LDA predicts that ilmenite-type MnGeO3 (space group R-3) (-2.4% uniaxial strain along [0001]) has a computed band gap of 0.98 eV.
r²SCAN predicts that a sheet of In2TeSe (+0.75% biaxial strain in its plane) has a computed band gap of 1.56 eV.
GGA-PBEsol gives trigonal Hg$_2$HfZrSi$_2$ (mercury hafnium zirconium silicide) (space group P-3m1) a computed band gap of 0.00 eV.
r²SCAN gives orthorhombic intermetallic Nb$_2$Ru$_4$CuAl$_3$ (space group Amm2) a computed band gap of 0.00 eV.
HSEsol gives monoclinic TaNbO$_5$ (tantalum niobium oxide) (space group Pm) (+1% axial strain in the [001] direction) a computed band gap of 3.35 eV.
HSE06@PBE gives orthorhombic Br$_2$CdHNa (space group Pmmm) (under 5 GPa pressure) a computed band gap of 2.47 eV.
GGA-PBEsol gives hexagonal NaMgP (sodium magnesium phosphide) (space group P6$_3$mc) a computed band gap of 0.83 eV.
GGA-PBEsol predicts that an ultrathin sheet of GeSSe$_7$Sn$_3$ (in-plane strain: +2%, biaxial) has a computed band gap of 0.54 eV.